{"compound": "KNa2CrO4", "space_group": "I-42m", "system": "(100) facet, slab thickness = 5.7 Å", "method": "DFT (PBEsol)", "E_vac − E_F [eV]": 3.03}
{"compound": "Nb2Au", "system": "(100)-cut slab, ca. 8 Å thick, outermost niobium exchanged for tantalum", "method": "AM05", "E_vac − E_F [eV]": 3.33}
{"compound": "HfTa5Mo4", "space_group": "P4/mmm", "system": "(110) facet, slab thickness = 9.1 Å", "method": "hybrid DFT (HSE06)", "E_vac − E_F [eV]": 4.65}
{"compound": "BaMgCu2", "space_group": "P63/mmc", "system": "(10-10) facet, slab thickness = 7.8 Å", "method": "r²SCAN+rVV10+SOC", "E_vac − E_F [eV]": 2.99}
{"compound": "Ni3Sn4", "space_group": "R-3m", "system": "(10-11) facet, slab thickness = 10.5 Å", "method": "optB86b-vdW", "E_vac − E_F [eV]": 4.53}
{"compound": "IrGeSe", "system": "(001)-cut slab, ca. 14 Å thick, in the ordered crystal's own setting, outermost Se sites occupied by S", "method": "DFT (PBEsol)", "E_vac − E_F [eV]": 4.79}
{"compound": "Hf2ZrCo3", "space_group": "P4/mmm", "system": "(110) facet, slab thickness = 8.8 Å", "method": "HSE12s", "remark": "doubtful", "E_vac − E_F [eV]": 4.00}
{"compound": "NiAuSnBi", "space_group": "P3m1", "system": "(11-20) surface, 4.2 Å film", "method": "DFT (PBEsol)", "remark": "doubtful", "E_vac − E_F [eV]": 4.08}
{"compound": "MgYPt2", "system": "(110)-cut slab, ca. 7 Å thick, outermost magnesium exchanged for aluminum", "method": "hybrid DFT (HSE06)", "remark": "doubtful", "E_vac − E_F [eV]": 3.69}
{"compound": "SrCaAg", "space_group": "C2/m", "system": "(001) facet, slab thickness = 14.5 Å", "method": "r²SCAN+D3(BJ)", "E_vac − E_F [eV]": 2.71}
{"compound": "Y2Zn6Ge3", "space_group": "P-62m", "system": "(10-10) facet, slab thickness = 6.5 Å", "method": "r²SCAN+rVV10", "E_vac − E_F [eV]": 3.76}
{"compound": "VWAsP", "space_group": "Pmn21", "system": "(010) facet, slab thickness = 5.7 Å", "method": "rMS-RPBEl", "E_vac − E_F [eV]": 4.76}